First-principles data

Formula, Case, Method, Remark, "Energy of the initial configuration referenced to the lone neutral dangling bond, a free H₂ molecule and a hole at the GaN VBM [eV]", "Energy of the transition structure minus the summed energies of a lone neutral dangling bond, a gas-phase H₂ molecule and a hole at the GaN VB maximum [eV]", "Final-state energy relative to the isolated neutral dangling bond, gas-phase H₂ and a hole at the GaN VBM [eV]"
gallium dangling bond back-bonded to three nitrogen atoms near the interface of Si₃N₄ on polar GaN faces, "0.6 Å into the GaN from interface 1, the Ga face, (0001), of GaN against Si3N4, total charge +1, reaction: Ga-H + H on an anion → bare Ga + H2", HISS, one path at one site in one model; not checked against measurements, -2.12, -1.66, -2.77